DFT results

bare a-HfO2, reaction Ru(PhEt)(Et-chd) → Ru(PhEt)* + Et-chd (Ru(PhEt)(Et-chd) = (1-ethyl-1,4-cyclohexadiene)(ethylbenzene)ruthenium), surface cell area 1.19 nm², p = 10 Pa | transition-state theory on rev-vdW-DF2//r2SCAN+rVV10 (remark: this method missed its lab check on sticking probabilities; a lower path may exist; crowded by its periodic images; one patch of a glass that a learned potential made) | log10 of the site-normalized net reaction rate in s⁻¹ at 150 °C, with competing channels neglected: -4.2 | log10 of the site-normalized net reaction rate in s⁻¹ at 250 °C, with competing channels neglected: -2.4 | log10 of the site-normalized net reaction rate in s⁻¹ at 350 °C, with competing channels neglected: -1.9 | log10 of the site-normalized net reaction rate in s⁻¹ at 450 °C, with competing channels neglected: -1.6
Ge(100)-(2×1), with one H on each dimer atom, reaction Ge-H* + MoF6 → Ge-F* + MoHF5, 1.28 nm² cell | HSE06-D3(BJ)//r2SCAN+rVV10 (remark: not checked against measurements) | reaction energy before product desorption, relative to the separated reactants: -0.03 eV | energy of the separated products relative to the separated reactants: 0.74 eV | ΔE_des (gaseous product): 0.77 eV
pristine (100) surface of TiN, reaction SiH3(NSi2H6) → SiH2(NSi2H6)* + H* at a full inhibitor layer of aniline (bound by aniline → C6H6N* + ½ H2; 4.5 per nm²), surface cell area 1.78 nm², p = 10 Pa | transition-state theory on rev-vdW-DF2//r2SCAN+rVV10 (remark: not checked against measurements; its electronic state is in doubt; with estimated vibrations) | Arrhenius parameter E_a for the rate constant from the adsorbed state at 250 °C: 1.74 eV | base-10 logarithm of the unimolecular rate constant from the adsorbed state in s⁻¹ at 250 °C: -8.3
amorphous Al2O3 film surface with an areal OH density of 7.2/nm², reaction O-H* + MoO2Cl2 → O-MoO2Cl* + HCl at a full inhibitor layer of trimethoxy(phenyl)silane (bound by SiPh(OMe)3 + H* → SiC8H11O2* + CH4O; 1.8 per nm²), less one molecule per cell,, surface cell area 1.11 nm² | rev-vdW-DF2//r2SCAN+rVV10 (remark: not checked against measurements; one patch of a glass that a learned potential made; the slab has a lower form) | reaction energy before product desorption, relative to the separated reactants: -0.92 eV | energy of the separated products relative to the separated reactants: -0.63 eV
wurtzite CoO(0001) with 5.7 bridging OH per nm² (a model of cobalt's native oxide), tricarbonyl(trimethylenemethane)ruthenium adsorbed on a full inhibitor layer of aniline (bound by aniline + OH* → C6H6N* + H2O; 3.6 per nm²), 1.40 nm² cell | transition-state theory on r2SCAN+rVV10 (remark: not checked against measurements; with estimated vibrations) | Arrhenius E_a for molecular desorption at 250 °C: 0.58 eV | log10 of the attempt frequency for molecular desorption in s⁻¹ at 250 °C: 17.6 | log10 k_des (k_des in s⁻¹) for desorption of the intact molecule at 150 °C: 10.6 | log10 k_des (k_des in s⁻¹) for desorption of the intact molecule at 250 °C: 12.0 | log10 k_des (k_des in s⁻¹) for desorption of the intact molecule at 350 °C: 12.9
clean Cu(111) surface, trihydrido(trimethylamine)aluminium adsorbed on a full inhibitor layer of butanethiol (bound by BuSH → C4H9S* + ½ H2; 6.1 per nm²), less one molecule per cell,, surface cell area 1.48 nm² | optB88-vdW//r2SCAN+rVV10 (remark: not checked against measurements; it binds more strongly between the inhibitors) | adsorption energy for molecular (undissociated) adsorption, negative if favorable: -0.56 eV
clean Ir(111) surface, reaction MoF6 → MoF5* + F*, surface cell area 1.02 nm² | r2SCAN+rVV10 (remark: this method missed its lab check on barriers; a higher saddle may lie on the way; the saddle may be that of another motion) | TS energy relative to separated reactants: -0.79 eV
Si0.5Ge0.5(100)-2×1 surface with one hydrogen atom bonded to each end of every dimer, reaction MoO2Cl2 → MoO2Cl* + Cl* (opening one of the surface's Si-Ge bonds), surface cell area 1.22 nm², p = 10 Pa | transition-state theory on HSE06-D3(BJ)//r2SCAN+rVV10 (remark: r2SCAN+rVV10 missed its lab check on sticking probabilities; one random arrangement of the alloy; the product can fall back, so it assumes a further step that takes 1 s; with estimated vibrations) | log10 of the site-normalized net reaction rate in s⁻¹ at 150 °C, with competing channels neglected: -12.4 | log10 of the site-normalized net reaction rate in s⁻¹ at 250 °C, with competing channels neglected: -10.3 | log10 of the site-normalized net reaction rate in s⁻¹ at 350 °C, with competing channels neglected: -10.5 | log10 of the site-normalized net reaction rate in s⁻¹ at 450 °C, with competing channels neglected: -10.9